When an O atom (bonded to 2 In and 1 Ga; 3.65 Å from the defect) at an O vacancy holding two H (charge +2; as one H on metal and a hydroxyl; the missing O was bonded to 2 In and 1 Zn; nearest metals In at 2.0 Å, In at 2.3 Å, Zn at 2.7 Å, Ga at 3.4 Å and Ga at 3.6 Å) in amorphous InGaZnO4 is calculated with LAK on r2SCAN geometries (remark: such values missed their lab check; a learned potential made the glass; the structure isn't a minimum in HSE06), the ¹⁷O quadrupole coupling constant (C_Q) is 5.99 MHz. We ran LAK on r2SCAN geometries on an O atom (bonded to 1 In, 1 Ga and 1 Zn; 3.34 Å from the defect) (the higher in coupling of 2 such) at an O vacancy holding one H (charge -1; as H on metal; the missing O was bonded to 2 In and 2 Zn; nearest metals In at 2.1 Å, Zn at 2.2 Å, Zn at 2.3 Å, In at 2.4 Å and In at 2.8 Å) in amorphous phase of In-Ga-Zn-O with 4:2:3 cation stoichiometry (remark: such values missed their lab check; a learned potential made the glass; it may ionize in a larger cell; metals trap two of the electrons, and in HSE06 such forms are almost never as stable as charge +1) and found that its ¹⁷O quadrupole coupling constant (C_Q) is 4.92 MHz.